First-principles data

AcNbO4 (I41/a) by r2SCAN+rVV10 => volume 15.1 Å3/atom
tetragonal perovskite SrTaO$_{2}$N by G0W0 with spin-orbit coupling => calculated band gap E$_{g}$ 2.07 eV [experiment: band gap = 2.2 eV (perovskite)]